Sr2Si3O8 (C2/m) was studied in r²SCAN, where its median energy of the optical transitions equals 13.01 eV.
SnGeO₂ (Pc) was studied in MGGAC, where its median energy of the optical transitions equals 5.226 eV.
RbBrI6 (C2/m) (on the lattice of CsBrI6) was studied in DD-RSH-CAM (remark: doubtful), where its median energy of the optical transitions equals 4.419 eV.
MgZn7S7Se (P3m1) was studied in r²SCAN, where its median energy of the optical transitions equals 6.790 eV.
Within EV93, tetragonal CaWO₄ (applied [110]–[001] shear of +6.75%) is found to have a median energy of the optical transitions of 8.451 eV.
Al₂Se₃ (Pna2₁) was studied in GGA-PBEsol, where its median energy of the optical transitions equals 4.734 eV.
Within mTASK, AlB₄N₅ (Imm2) is found to have a median energy of the optical transitions of 13.54 eV.
Within LAK, Sr4Al2Ge2AsP (Pm) is found to have a median energy of the optical transitions of 2.722 eV.
Within r²SCAN, LuAlTa₂O₈ (P2) is found to have a median energy of the optical transitions of 9.149 eV.
Within GGA-PBEsol, Rb₂MgIBr₃ (Immm) (under an applied pressure of 1.5 GPa) is found to have a median energy of the optical transitions of 7.842 eV.
Within rev-vdW-DF2, AuCl₃ (P2₁/c) is found to have a median energy of the optical transitions of 3.812 eV.
Within r²SCAN+rVV10, SnPtSe₄ (C2/m) is found to have a median energy of the optical transitions of 3.118 eV.